At the r²SCAN+rVV10 level, interstitial N at the coincidence interface of Al-terminated θ-CuAl2(001) with two sheets of graphene (one solute per 1.08 nm² of interface, 3:20 surface-cell match, rotation angle 15°, graphene under 3.5% and -0.4% in-plane strain) (remark: not checked against measurements; an idealized interface, with no sites tried inside the graphene; may not be fully relaxed) shows a free-surface segregation energy from an interstitial site in bulk CuAl2 (negative if bound) (solute on the graphene fracture surface) of 5.57 eV.

According to DFT-r2SCAN, interstitial H at the coincidence interface of Al-terminated θ-CuAl2(001) with O-terminated α-quartz SiO2(0001) (one solute atom per 1.08 nm², matched at 3:5 surface cells, rotated by 15°, SiO2 strained by 3.5% and -0.4%) (remark: not checked against measurements; an idealized interface, with no sites tried inside the SiO2; the partner has distorted; the conductor would break within itself first; the fracture surfaces are metastable; the bare oxygen-rich face may have a lower form) has a free surface segregation energy, bulk CuAl2 interstitial site → CuAl2 fracture surface (negative when surface-bound) of -0.51 eV.

At the DFT-r2SCAN level, interstitial O at the coincidence interface of Al-terminated θ-CuAl2(001) with TiN(001) (Γ = 1/0.72 atoms/nm², 1:4 interface supercell, twisted by 0°, TiN lattice strained 0.3% and 0.3%) (remark: not checked against measurements; an idealized interface, with no sites tried inside the TiN) shows a free surface segregation energy, bulk CuAl2 interstitial site → CuAl2 fracture surface (negative when surface-bound) of -0.59 eV.